Simulation summary

Ta3TiC3Si (space group Cm), neutral H interstitial, 24-atom cell, from the pure elements
functional: DFT (r2SCAN)
remark: doubtful: this method may have relaxed the cell to another structure than the given one
formation energy: 0.2 eV

Sc3ZrCo8 (space group No. 160), neutral missing Sc atom (VSc) (next to 12 Co, 3 Sc and 1 Zr), 36-site supercell, all Δμ = 0 relative to the elemental phases
functional: hybrid DFT (HSE06)
remark: doubtful: it includes the strain energy of another functional's geometry
formation energy: -16.0 eV

Mg2CuAs2O8 (space group No. 2), neutral He in an interstitial position (He_i), 26-site supercell, all Δμ = 0 relative to the elemental phases
functional: SevenNet-l3i5 (machine-learned potential)
formation energy: 0.2 eV

Mg4As3 (space group No. 220), neutral missing Mg atom (VMg), 56-atom host supercell, Mg-rich regime
functional: PET-MAD-S 1.6 (machine-learned potential)
formation energy: 2.3 eV

Ti2Se3 (space group P-31c), neutral Ti vacancy (site 1 of 3), 40-atom cell, Ti-rich
functional: DFT (r2SCAN)
formation energy: 2.6 eV

ordered InP0.2As0.2Sb0.6 (space group No. 44), neutral missing In atom (VIn) (site 3 of 5), 30-site supercell, all Δμ = 0 relative to the elemental phases
functional: SG4
remark: doubtful: it includes the strain energy of another functional's geometry
formation energy: 2.2 eV

Sr2Zn2Sb2O (space group No. 194), neutral Sr self-interstitial (Sr_i), 42-site supercell, all Δμ = 0 relative to the elemental phases
functional: hybrid DFT (HSE06)
remark: doubtful: it includes the strain energy of another functional's geometry
formation energy: 2.5 eV

In9Sn2Bi (space group No. 123), neutral C in an interstitial position (C_i), 24-site supercell, all Δμ = 0 relative to the elemental phases
functional: PET-MAD-S 1.6 (machine-learned potential)
formation energy: 2.6 eV

Au8Ge (space group No. 139), neutral Ge on the Au site (GeAu) (next to 11 Au and 1 Ge), 27-atom host supercell, Ge-rich regime
functional: hybrid DFT (HSE06)
remark: doubtful: it includes the strain energy of another functional's geometry
formation energy: 0.4 eV

Zr4GaC2 (space group No. 63), neutral missing Zr atom (VZr) (4-fold site), 42-site supercell, all Δμ = 0 relative to the elemental phases
functional: DFT (r2SCAN)
formation energy: 6.3 eV

SnSi10C (space group No. 6), neutral missing C atom (VC), 48-site supercell, all Δμ = 0 relative to the elemental phases
functional: hybrid DFT (HSE06)
remark: doubtful: it includes the strain energy of another functional's geometry
formation energy: -1.2 eV

MgRuIrGe (space group No. 216), neutral Ir on the Ru site (IrRu), 32-site supercell, all Δμ = 0 relative to the elemental phases
functional: DFT-PBEsol
formation energy: -0.4 eV